Computed values

alpha-aluminium oxide, copper interstitial, [defect] = 1×10²⁰ cm⁻³, q = +1, ignoring scattering from mobile carriers
functional: r²SCAN + T-matrix and Boltzmann transport
remark: this method missed its lab check on dopants that give free carriers; the defect's scattering is probably a little low; rough, as an atom is too loosely held to be harmonic
mean defect scattering rate of 2 THz phonons: 4.7 ns⁻¹
mean defect scattering rate of 3 THz phonons: 7.3 ns⁻¹
mean defect scattering rate of 4 THz phonons: 78 ns⁻¹
mean defect scattering rate of 6 THz phonons: 94 ns⁻¹
mean defect scattering rate of 8 THz phonons: 120 ns⁻¹
mean defect scattering rate of 12 THz phonons: 150 ns⁻¹

4H-carborundum (space group P63mc), substitutional tellurium impurity at the carbon site, 4H polytype, quasi-cubic C site, charge q = 0, defect density 1 × 10²⁰ cm⁻³
functional: PBEsol (partly with r²SCAN force constants) + T-matrix and Boltzmann transport
remark: the same calculation in r2SCAN missed its lab check; from a small supercell, whose images affect the defect strongly
mean defect scattering rate of 2 THz phonons: 4.4 ns⁻¹
mean defect scattering rate of 3 THz phonons: 310 ns⁻¹
mean defect scattering rate of 4 THz phonons: 410 ns⁻¹
mean defect scattering rate of 6 THz phonons: 61 ns⁻¹
mean defect scattering rate of 8 THz phonons: 120 ns⁻¹
mean defect scattering rate of 12 THz phonons: 130 ns⁻¹

wurtzite ZnO (space group P63mc), Sb on Zn's site, charge +3, no free-carrier scattering, 1e20 defects/cm³
functional: PBEsol (partly with r²SCAN force constants) + T-matrix and Boltzmann transport
remark: the same calculation in r2SCAN missed its lab check on dopants that give free carriers; the defect's scattering is probably a little low; the change in the bonds probably reaches beyond the atoms calculated
mean defect scattering rate of 1.5 THz phonons: 100 ns⁻¹
mean defect scattering rate of 2 THz phonons: 29 ns⁻¹
mean defect scattering rate of 3 THz phonons: 99 ns⁻¹
mean defect scattering rate of 4 THz phonons: 80 ns⁻¹

c-elemental silicon, substitutional erbium, 1×10²⁰ cm⁻³ defects in the -1 charge state, Er displaced from the lattice site on relaxation, without phonon–carrier scattering
functional: PBEsol (partly with r²SCAN force constants) + T-matrix and Boltzmann transport
remark: the same calculation in r2SCAN missed its lab check on dopants that give free carriers; from a small supercell, whose images affect the defect strongly; rough, as it relaxed to another structure than r2SCAN's; that move may be an artifact of one k-point; rough, as its distortion may be an artifact of one k-point
mean defect scattering rate of 1 THz phonons: 31 ns⁻¹
mean defect scattering rate of 1.5 THz phonons: 29 ns⁻¹
mean defect scattering rate of 2 THz phonons: 260 ns⁻¹
mean defect scattering rate of 3 THz phonons: 240 ns⁻¹
mean defect scattering rate of 4 THz phonons: 170 ns⁻¹
mean defect scattering rate of 6 THz phonons: 170 ns⁻¹

wurtzite indium mononitride, substitutional oxygen impurity at the nitrogen site, [defect] = 1×10²⁰ cm⁻³, q = +1, ignoring scattering from mobile carriers
functional: PBEsol (partly with r²SCAN force constants) + T-matrix and Boltzmann transport
remark: the same calculation in r2SCAN missed its lab check on dopants that give free carriers; the defect's scattering is probably a little low; the host's gap nearly or wholly closes in this functional
mean defect scattering rate of 0.5 THz phonons: 0.0015 ns⁻¹
mean defect scattering rate of 1 THz phonons: 0.033 ns⁻¹
mean defect scattering rate of 1.5 THz phonons: 0.22 ns⁻¹
mean defect scattering rate of 2 THz phonons: 1.1 ns⁻¹
mean defect scattering rate of 3 THz phonons: 8.2 ns⁻¹
mean defect scattering rate of 4 THz phonons: 6.1 ns⁻¹

zincblende gallium monoarsenide (space group F-43m), substitutional nitrogen impurity at the arsenic site, charge state 0, 1×10²⁰ defects per cm³
functional: r²SCAN + T-matrix and Boltzmann transport
remark: this method missed its lab check
mean defect scattering rate of 0.5 THz phonons: 0.0093 ns⁻¹
mean defect scattering rate of 1 THz phonons: 0.19 ns⁻¹
mean defect scattering rate of 1.5 THz phonons: 1.7 ns⁻¹
mean defect scattering rate of 2 THz phonons: 12 ns⁻¹
mean defect scattering rate of 3 THz phonons: 76 ns⁻¹
mean defect scattering rate of 4 THz phonons: 18 ns⁻¹

diamond (carbon), substitutional rhodium, [defect] = 1×10²⁰ cm⁻³, q = +1, ignoring scattering from mobile carriers
functional: HSE06 (partly with r²SCAN force constants) + T-matrix and Boltzmann transport
remark: the same calculation in r2SCAN missed its lab check on dopants that give free carriers; from a small supercell, whose images affect the defect strongly
mean defect scattering rate of 4 THz phonons: 7.4 ns⁻¹
mean defect scattering rate of 6 THz phonons: 1100 ns⁻¹
mean defect scattering rate of 8 THz phonons: 87 ns⁻¹
mean defect scattering rate of 12 THz phonons: 43 ns⁻¹
mean defect scattering rate of 16 THz phonons: 83 ns⁻¹
mean defect scattering rate of 24 THz phonons: 110 ns⁻¹

wurtzite AlN (space group P63mc), Sn on Al's site, charge +1, no free-carrier scattering, 1e20 defects/cm³
functional: r²SCAN + T-matrix and Boltzmann transport
remark: this method missed its lab check on dopants that give free carriers; the defect's scattering is probably a little low
mean defect scattering rate of 2 THz phonons: 2.3 ns⁻¹
mean defect scattering rate of 3 THz phonons: 27 ns⁻¹
mean defect scattering rate of 4 THz phonons: 340 ns⁻¹
mean defect scattering rate of 6 THz phonons: 110 ns⁻¹
mean defect scattering rate of 8 THz phonons: 73 ns⁻¹
mean defect scattering rate of 12 THz phonons: 68 ns⁻¹

zinc-blende InP (space group F-43m), F on P's site, neutral, F relaxed off the site, like an interstitial beside a vacancy, 1e20 defects/cm³
functional: PBEsol (partly with r²SCAN force constants) + T-matrix and Boltzmann transport
remark: the same calculation in r2SCAN missed its lab check; rough, as an atom is too loosely held to be harmonic
mean defect scattering rate of 0.5 THz phonons: 0.64 ns⁻¹
mean defect scattering rate of 1 THz phonons: 50 ns⁻¹
mean defect scattering rate of 1.5 THz phonons: 67 ns⁻¹
mean defect scattering rate of 2 THz phonons: 70 ns⁻¹
mean defect scattering rate of 3 THz phonons: 180 ns⁻¹

MgO (space group Fm-3m), vacancy on O's site, neutral, 1e20 defects/cm³
functional: r²SCAN + T-matrix and Boltzmann transport
remark: this method missed its lab check; the change in the bonds probably reaches beyond the atoms calculated; a lower structure may have been missed; this charge state may not be the stable one
mean defect scattering rate of 2 THz phonons: 0.23 ns⁻¹
mean defect scattering rate of 3 THz phonons: 1.0 ns⁻¹
mean defect scattering rate of 4 THz phonons: 3.0 ns⁻¹
mean defect scattering rate of 6 THz phonons: 15 ns⁻¹
mean defect scattering rate of 8 THz phonons: 47 ns⁻¹
mean defect scattering rate of 12 THz phonons: 52 ns⁻¹

c-boron monoarsenide, oxygen interstitial, charge state 0, 1×10²⁰ defects per cm³
functional: PBEsol (partly with r²SCAN force constants) + T-matrix and Boltzmann transport
remark: the same calculation in r2SCAN missed its lab check; from a small supercell, whose images affect the defect strongly; rough, as an atom is too loosely held to be harmonic
mean defect scattering rate of 1.5 THz phonons: 1.3 ns⁻¹
mean defect scattering rate of 2 THz phonons: 0.47 ns⁻¹
mean defect scattering rate of 3 THz phonons: 2.9 ns⁻¹
mean defect scattering rate of 4 THz phonons: 29 ns⁻¹
mean defect scattering rate of 6 THz phonons: 41 ns⁻¹
mean defect scattering rate of 8 THz phonons: 36 ns⁻¹

zinc-blende GeSi (space group F-43m), Zn on Si's site, ordered model, charge -2, no free-carrier scattering, 1e20 defects/cm³
functional: PBEsol (partly with r²SCAN force constants) + T-matrix and Boltzmann transport
remark: the same calculation in r2SCAN missed its lab check on dopants that give free carriers; the real, disordered material conducts heat much less well
mean defect scattering rate of 0.5 THz phonons: 0.017 ns⁻¹
mean defect scattering rate of 1 THz phonons: 0.34 ns⁻¹
mean defect scattering rate of 1.5 THz phonons: 3.3 ns⁻¹
mean defect scattering rate of 2 THz phonons: 110 ns⁻¹
mean defect scattering rate of 3 THz phonons: 70 ns⁻¹
mean defect scattering rate of 4 THz phonons: 58 ns⁻¹

diamond-cubic Ge (space group Fd-3m), Zr on Ge's site, neutral, Zr relaxed off the site, 1e20 defects/cm³
functional: HSE06 (partly with r²SCAN force constants) + T-matrix and Boltzmann transport
remark: the same calculation in r2SCAN missed its lab check; from a small supercell, whose images affect the defect strongly
mean defect scattering rate of 0.5 THz phonons: 0.13 ns⁻¹
mean defect scattering rate of 1 THz phonons: 2.8 ns⁻¹
mean defect scattering rate of 1.5 THz phonons: 35 ns⁻¹
mean defect scattering rate of 2 THz phonons: 140 ns⁻¹
mean defect scattering rate of 3 THz phonons: 75 ns⁻¹
mean defect scattering rate of 4 THz phonons: 53 ns⁻¹

zincblende boron monophosphide (space group F-43m), substitutional antimony impurity at the boron site, charge state 0, 1×10²⁰ defects per cm³
functional: PBEsol (partly with r²SCAN force constants) + T-matrix and Boltzmann transport
remark: the same calculation in r2SCAN missed its lab check; rough, as its electronic state depends on the k-points
mean defect scattering rate of 1.5 THz phonons: 2.3 ns⁻¹
mean defect scattering rate of 2 THz phonons: 200 ns⁻¹
mean defect scattering rate of 3 THz phonons: 40 ns⁻¹
mean defect scattering rate of 4 THz phonons: 26 ns⁻¹
mean defect scattering rate of 6 THz phonons: 80 ns⁻¹
mean defect scattering rate of 8 THz phonons: 110 ns⁻¹

BN (space group F-43m), W on B's site, charge +1, 2 unpaired electrons, no free-carrier scattering, 1e20 defects/cm³
functional: r²SCAN + T-matrix and Boltzmann transport
remark: this method missed its lab check on dopants that give free carriers; the defect's scattering is probably a little low; leaves out scattering by the defect's spin or reorientation
mean defect scattering rate of 3 THz phonons: 56 ns⁻¹
mean defect scattering rate of 4 THz phonons: 1000 ns⁻¹
mean defect scattering rate of 6 THz phonons: 48 ns⁻¹
mean defect scattering rate of 8 THz phonons: 46 ns⁻¹
mean defect scattering rate of 12 THz phonons: 82 ns⁻¹
mean defect scattering rate of 16 THz phonons: 120 ns⁻¹

IGZO (space group R3m), substitutional iron impurity at the zinc site, ordered structure, charge state +1, 5 unpaired electrons, free-carrier scattering neglected, defect concentration 1 × 10²⁰ cm⁻³
functional: r²SCAN + T-matrix and Boltzmann transport
remark: this method missed its lab check on dopants that give free carriers; the defect's scattering is probably a little low; leaves out scattering by the defect's spin or reorientation; the real, disordered material conducts heat much less well
mean defect scattering rate of 0.5 THz phonons: 0.0028 ns⁻¹
mean defect scattering rate of 1 THz phonons: 0.041 ns⁻¹
mean defect scattering rate of 1.5 THz phonons: 0.26 ns⁻¹
mean defect scattering rate of 2 THz phonons: 1.2 ns⁻¹
mean defect scattering rate of 3 THz phonons: 15 ns⁻¹
mean defect scattering rate of 4 THz phonons: 17 ns⁻¹

wurtzite gallium mononitride (space group P63mc), substitutional bromine impurity at the nitrogen site, [defect] = 1×10²⁰ cm⁻³, q = +2, ignoring scattering from mobile carriers
functional: HSE06 (partly with r²SCAN force constants) + T-matrix and Boltzmann transport
remark: the same calculation in r2SCAN missed its lab check on dopants that give free carriers; the defect's scattering is probably a little low
mean defect scattering rate of 1 THz phonons: 0.10 ns⁻¹
mean defect scattering rate of 1.5 THz phonons: 0.68 ns⁻¹
mean defect scattering rate of 2 THz phonons: 3.5 ns⁻¹
mean defect scattering rate of 3 THz phonons: 140 ns⁻¹
mean defect scattering rate of 4 THz phonons: 79 ns⁻¹
mean defect scattering rate of 6 THz phonons: 93 ns⁻¹

rutile tin(IV) oxide (space group P42/mnm), substitutional lithium impurity at the tin site, [defect] = 1×10²⁰ cm⁻³, q = -3, ignoring scattering from mobile carriers
functional: HSE06 (partly with r²SCAN force constants) + T-matrix and Boltzmann transport
remark: the same calculation in r2SCAN missed its lab check on dopants that give free carriers; the defect's scattering is probably a little low
mean defect scattering rate of 1.5 THz phonons: 3.0 ns⁻¹
mean defect scattering rate of 2 THz phonons: 9.9 ns⁻¹
mean defect scattering rate of 3 THz phonons: 71 ns⁻¹
mean defect scattering rate of 4 THz phonons: 92 ns⁻¹
mean defect scattering rate of 6 THz phonons: 160 ns⁻¹
mean defect scattering rate of 8 THz phonons: 120 ns⁻¹

β-Ga2O3 (space group C2/m), C on O's site, threefold (two tetrahedral Ga neighbors) O site, charge +4, C relaxed off the site, like an interstitial beside a vacancy, no free-carrier scattering, 1e20 defects/cm³
functional: r²SCAN + T-matrix and Boltzmann transport
remark: this method missed its lab check on dopants that give free carriers; the defect's scattering is probably a little low; rough, as a distortion around the defect is nearly unstable
mean defect scattering rate of 1.5 THz phonons: 95 ns⁻¹
mean defect scattering rate of 2 THz phonons: 290 ns⁻¹
mean defect scattering rate of 3 THz phonons: 310 ns⁻¹
mean defect scattering rate of 4 THz phonons: 240 ns⁻¹
mean defect scattering rate of 6 THz phonons: 210 ns⁻¹

wurtzite BeO (space group P63mc), Ge on Be's site, charge +2, no free-carrier scattering, 1e20 defects/cm³
functional: HSE06 (partly with r²SCAN force constants) + T-matrix and Boltzmann transport
remark: the same calculation in r2SCAN missed its lab check on dopants that give free carriers; the defect's scattering is probably a little low
mean defect scattering rate of 3 THz phonons: 5.4 ns⁻¹
mean defect scattering rate of 4 THz phonons: 38 ns⁻¹
mean defect scattering rate of 6 THz phonons: 360 ns⁻¹
mean defect scattering rate of 8 THz phonons: 110 ns⁻¹
mean defect scattering rate of 12 THz phonons: 89 ns⁻¹
mean defect scattering rate of 16 THz phonons: 160 ns⁻¹

bixbyite In2O3 (space group Ia-3), As on O's site, charge +1, As relaxed off the site, no free-carrier scattering, 1e20 defects/cm³
functional: PBEsol (partly with r²SCAN force constants) + T-matrix and Boltzmann transport
remark: the same calculation in r2SCAN missed its lab check on dopants that give free carriers; the defect's scattering is probably a little low
mean defect scattering rate of 0.5 THz phonons: 0.19 ns⁻¹
mean defect scattering rate of 1 THz phonons: 3.8 ns⁻¹
mean defect scattering rate of 1.5 THz phonons: 37 ns⁻¹
mean defect scattering rate of 2 THz phonons: 150 ns⁻¹
mean defect scattering rate of 3 THz phonons: 110 ns⁻¹
mean defect scattering rate of 4 THz phonons: 100 ns⁻¹

zincblende aluminum monophosphide (space group F-43m), substitutional antimony impurity at the aluminum site, charge state 0, 1×10²⁰ defects per cm³
functional: r²SCAN + T-matrix and Boltzmann transport
remark: this method missed its lab check
mean defect scattering rate of 1 THz phonons: 8.7 ns⁻¹
mean defect scattering rate of 1.5 THz phonons: 940 ns⁻¹
mean defect scattering rate of 2 THz phonons: 120 ns⁻¹
mean defect scattering rate of 3 THz phonons: 150 ns⁻¹
mean defect scattering rate of 4 THz phonons: 130 ns⁻¹
mean defect scattering rate of 6 THz phonons: 91 ns⁻¹